Q: What does DFT (r2SCAN) give for BaErCuS3 (Cmcm)?
A: The strongest infrared line is 184 cm-1, the strongest infrared line's intensity is 696 km/mol, the total infrared intensity is 2007 km/mol and the highest polar longitudinal frequency is 315 cm-1.

Q: What does r2SCAN+U and HSE06 give for BaCuCoF6 (C2)?
A: The strongest infrared line is 362 cm-1, the strongest infrared line's intensity is 326 km/mol, the total infrared intensity is 1866 km/mol and the highest polar longitudinal frequency is 519 cm-1.